First-principles data

Calculations on CH₃CH₂OH* dissociation to CH₃CH₂O* + H* on PF₃/Mo(110) with 3.6 PF₃ species/nm² (1.12 nm² cell) with harmonic transition-state theory on r²SCAN+rVV10//rev-vdW-DF2 (remark: the same calculation in rev-vdW-DF2 missed its lab check on clean surfaces' barriers) yield a 200 °C forward rate constant, log10(k/s⁻¹) of 12.1, a 300 °C forward rate constant, log10(k/s⁻¹) of 12.3, a 400 °C forward rate constant, log10(k/s⁻¹) of 12.5 and a lg(k_rev/s⁻¹) at 300 °C, site-normalised, unit coverages of -2.3.

Calculations on the conversion of adsorbed ethylcyclopentadiene to surface-bound ethylcyclopentadienyl and atomic hydrogen on Ir(100) (EtCpH: 1-ethylcyclopentadiene) with harmonic transition-state theory on optB88-vdW//rev-vdW-DF2 (remark: the same calculation in rev-vdW-DF2 missed its lab check on barriers) yield a 200 °C forward rate constant, log10(k/s⁻¹) of 10.3, a 300 °C forward rate constant, log10(k/s⁻¹) of 10.9, a 400 °C forward rate constant, log10(k/s⁻¹) of 11.3, a lg(k_rev/s⁻¹) at 300 °C, site-normalised, unit coverages of 3.4 and a log10 of the reaction probability per gas-surface collision at 300 °C of 0.0.

With harmonic transition-state theory on RPBE//rev-vdW-DF2, we obtain for the reaction Rh(EtCp)(chd)* + O* → Rh(cyclo[CH2CHCHCHCHCH])(EtCp)* + OH* on Rh(211) precovered with 7.9 O per nm² (1.78 nm² cell, chd: 1,3-cyclohexadiene) (remark: the layer rearranges into a higher form than its reference, and a lower one may exist; an adsorbate's ring lies on the surface, and has nearly left its metal; the surface itself rearranges; the barrier may be too low, as DFT didn't follow the whole path; may be too fast, as any rise to the separated fragments isn't counted) a log10 of the forward rate constant in site⁻¹ s⁻¹ at 200 °C and unit coverages of 7.7, a log10 of the forward rate constant in site⁻¹ s⁻¹ at 300 °C and unit coverages of 8.7 and a log10 of the forward rate constant in site⁻¹ s⁻¹ at 400 °C and unit coverages of 9.3.

Calculations on the reaction N2O* → N2* + O* on Ru(0001) precovered with 3.1 Me-amd per nm² (1.59 nm² cell, Me-amd: N,N'-dimethylacetamidinate) with harmonic transition-state theory on optB88-vdW//rev-vdW-DF2 (remark: the same calculation in rev-vdW-DF2 missed its lab check on clean surfaces' barriers; the saddle has no imaginary mode on a rigid slab; the saddle is mainly another motion than the bond's breaking) yield a 200 °C forward rate constant, log10(k/s⁻¹) of 11.5, a 300 °C forward rate constant, log10(k/s⁻¹) of 11.7, a 400 °C forward rate constant, log10(k/s⁻¹) of 11.9, a lg(k_rev/s⁻¹) at 300 °C, site-normalised, unit coverages of -14.3 and a log10 of the unblocked reaction probability per gas-surface encounter at 300 °C (no blocking by the layer) of 0.0.